Simulation summary

At the HSE06 level, DB_In (back bonds to 2 As + 1 O) near the Al2O3/InAs interface on the In-terminated (001) face of InAs (0.7 Å into the InAs from interface 2, the lower cation-terminated (001) face of InAs against Al2O3, total charge 0, reaction: In• + HF → In-F + H) (remark: one path at one site in one model; not checked against measurements) shows a reaction energy from isolated reactants to isolated products of 1.17 eV. According to HISS, a Ge dangling bond (backed by two Ge and one O) near the interface of HfO2 on Ge(001) (0.4 Å into the Ge from interface 2, the lower (001) face of Ge against HfO2, total charge 0, reaction: Ge• + HF → Ge-F + H) (remark: one path at one site in one model; may include a change elsewhere in the stack; not checked against measurements) has a reaction energy from isolated reactants to isolated products of 1.47 eV. At the LC-ωPBE level, a Ga dangling bond (backed by three N) near the interface of SiO2 on the polar faces of GaN (0.7 Å into the GaN from interface 1, the Ga face, (0001), of GaN against SiO2, total charge 0, reaction: Ga• + HF → Ga-F + H) (remark: one path at one site in one model; not checked against measurements) shows a reaction energy from isolated reactants to isolated products of 0.50 eV. According to RPBE, an interfacial Si dangling bond with two Si and one Ge neighbours at SiO2 on Si0.5Ge0.5(001) coherently strained to Si (0.8 Å into the Si0.5Ge0.5 from interface 2, total charge 0, reaction: Si• + HCl → Si-Cl + H) (remark: one path at one site in one model; not checked against measurements) has a reaction energy from isolated reactants to isolated products of 1.80 eV. According to LC-ωPBE, a Ga dangling bond (backed by two As and one O) near the interface of Al2O3 on cation-terminated In0.5Ga0.5As(001) (0.5 Å into the In0.5Ga0.5As from interface 2, the lower cation-terminated (001) face of In0.5Ga0.5As against Al2O3, total charge 0, reaction: Ga• + HCl → Ga-Cl + H) (remark: one path at one site in one model; the dangling bond's spin starts on another atom; not checked against measurements) has a reaction energy from isolated reactants to isolated products of 0.26 eV. According to LC-ωPBE, a hollow-site C adatom dangling bond backed by three Si near the SiO2/4H-SiC interface on the polar faces (model 4) (0.5 Å into the amorphous SiO2 from interface 1, the Si face, (0001), of 4H-SiC against SiO2, total charge 0, reaction: C• + H2 → C-H + H) (remark: one path at one site in one model; the same calculation in HSE06 missed its lab check) has a reaction energy from isolated reactants to isolated products of -0.20 eV.